crystal & space group & system & method & E_surf [J/m2] \\
\hline
AgTlS2 & I-4m2, No. 119 & (111) facet & r²SCAN & 0.2 \\